Computed values

r²SCAN gives self-trapped holes (a peroxide at charge +2) in amorphous InGaZnO4 of low density (4.75 g/cm³) (charge +2, as a peroxide ion, with O bonded to Zn at 2.03 Å, Ga at 2.05 Å, In at 2.27 Å, and O bonded to Zn at 1.98 Å, In at 2.46 Å) (remark: a learned potential made the glass; the holes would rather be in the valence band) an interatomic distance in the O–O bond of 1.503 Å, a highest harmonic frequency from a partial Hessian of the defect atoms only of 831 cm-1 and a mean Bader atomic charge Q_B of the specified O atoms of -0.71 e.